DFT results

Formula & Case & Theory & Remark & Result \\
\hline
gaseous AlHBr & name: bromohydridoaluminium & PBE0-D3(BJ)//ωB97X-D3(BJ) & not checked against measurements & IP_vert 8.26 eV; E(neutral) − E(anion) with both at the neutral equilibrium geometry 1.15 eV; adiabatic EA 1.61 eV; first VDE of the corresponding monoanion 1.98 eV \\
gaseous Ni(MeCp)F & name: fluoro(methylcyclopentadienyl)nickel & B2GP-PLYP-D3(BJ)//ωB97X-D3(BJ) & not checked against measurements & IP_vert 8.71 eV; adiabatic ionisation potential (AIP) 8.45 eV \\
gaseous SiPh(OMe) & name: methoxo(phenyl)silicon & PBE0-D3(BJ)//ωB97X-D3(BJ) & not checked against measurements & IP_vert 8.00 eV; adiabatic ionisation potential (AIP) 7.52 eV; E(neutral) − E(anion) with both at the neutral equilibrium geometry 0.52 eV; adiabatic EA 0.69 eV; first VDE of the corresponding monoanion 0.79 eV \\
gaseous Mo(CF3)F5 & name: pentafluoro(trifluoromethyl)molybdenum & ωB97M-V//ωB97X-D3(BJ) & not checked against measurements & IP_vert 12.12 eV; adiabatic ionisation energy to the rearranged cation 8.15 eV; E(neutral) − E(anion) with both at the neutral equilibrium geometry 3.60 eV; adiabatic EA 4.43 eV; first VDE of the corresponding monoanion 5.23 eV \\
gaseous RuMeCl & name: chloro(methyl)ruthenium & ωB97M-V//ωB97X-D3(BJ) & not checked against measurements; a ground state's spin is unsure & IP_vert 9.08 eV; adiabatic ionisation potential (AIP) 8.18 eV; E(neutral) − E(anion) with both at the neutral equilibrium geometry 2.07 eV; adiabatic EA 2.20 eV \\
gaseous Al(OEt) & name: ethoxoaluminium & PBE0-D3(BJ)//ωB97X-D3(BJ) & not checked against measurements & IP_vert 8.70 eV; adiabatic ionisation potential (AIP) 8.57 eV \\
gaseous CF3SO3H & name: trifluoromethanesulfonic acid & r2SCAN-D4//ωB97X-D3(BJ) & this method's mean absolute error is over its lab check's limit & IP_vert 12.02 eV \\
gaseous CCl2BrI & name: bromodichloroiodomethane & B2GP-PLYP-D3(BJ)//ωB97X-D3(BJ) & - & IP_vert 9.68 eV \\